## amorphous 1:1:4 indium-gallium-zinc oxide, O atom (of those within 4 Å) whose 1s level changes most at an O vacancy holding one H (charge -1; with two electrons trapped on metals)
r2SCAN ΔSCF results
remark: not checked against measurements; a learned potential made the glass; most sites may ionize in a larger cell; some sites include a lasting rearrangement of the glass; most sites are probably less stable than at charge +1
1-standard-deviation spread of the O 1s XPS chemical shift over 22 sites: 0.54 eV

## Ga-Zn-O in the amorphous phase (Ga:Zn at. ratio 5:1), hydroxyl's O at interstitial H (charge -1; with two electrons trapped on metals)
HSE06 ΔSCF on r2SCAN geometries results
remark: a learned potential made the glass; some sites may ionize in a larger cell; some sites aren't minima in HSE06; most sites include a lasting rearrangement of the glass
1-standard-deviation spread of the O 1s XPS chemical shift over 36 sites: 0.48 eV

## Ga-Zn-O in the amorphous phase (Ga:Zn at. ratio 1:1), O atom (of those within 4 Å) whose 1s level changes most at an O vacancy (charge +2)
HSE06 ΔSCF on r2SCAN geometries results
remark: not checked against measurements; a learned potential made the glass; most sites include a lasting rearrangement of the glass
1-standard-deviation spread of the O 1s XPS chemical shift over 36 sites: 0.61 eV

## In-Zn-O in the amorphous phase (In:Zn at. ratio 2:1), O atom (of those within 4 Å) whose 1s level changes most at interstitial H (charge -1)
HSE06 ΔSCF on r2SCAN geometries results
remark: not checked against measurements; a learned potential made the glass; some sites may ionize in a larger cell; some sites aren't minima in HSE06; some sites include a lasting rearrangement of the glass; most sites probably have a lower form
1-standard-deviation spread of the O 1s XPS chemical shift over 33 sites: 0.38 eV

## amorphous In-Ga-Zn oxide (In:Ga:Zn = 3:2:1), hydroxyl's O at interstitial H (charge -1; with two electrons trapped on metals)
r2SCAN ΔSCF results
remark: a learned potential made the glass; most sites may ionize in a larger cell; some sites aren't minima in HSE06; some sites include a lasting rearrangement of the glass; most sites are probably less stable than at charge +1
1-standard-deviation spread of the O 1s XPS chemical shift over 32 sites: 0.50 eV

## In-Zn-O in the amorphous phase (In:Zn at. ratio 1:2), O atom (of those within 4 Å) whose 1s level changes most at an O vacancy holding one H (charge -1; with two electrons trapped on metals)
HSE06 ΔSCF on r2SCAN geometries results
remark: not checked against measurements; a learned potential made the glass; most sites may ionize in a larger cell; some sites include a lasting rearrangement of the glass; most sites are probably less stable than at charge +1
1-standard-deviation spread of the O 1s XPS chemical shift over 24 sites: 0.48 eV

## Ga-Zn-O in the amorphous phase (Ga:Zn at. ratio 1:2), O atom (of those within 4 Å) whose 1s level changes most at interstitial H (charge -1)
LAK ΔSCF on r2SCAN geometries results
remark: not checked against measurements; a learned potential made the glass; some sites include a lasting rearrangement of the glass; most sites probably have a lower form
1-standard-deviation spread of the O 1s XPS chemical shift over 29 sites: 0.44 eV

## In2O3 in the amorphous state, O atom (of those within 4 Å) whose 1s level changes most at an O vacancy holding one H (charge -1; with two electrons trapped on metals)
HSE06 ΔSCF on r2SCAN geometries results
remark: not checked against measurements; a learned potential made the glass; most sites may ionize in a larger cell; some sites aren't minima in HSE06; some sites include a lasting rearrangement of the glass; most sites are probably less stable than at charge +1
1-standard-deviation spread of the O 1s XPS chemical shift over 9 sites: 0.44 eV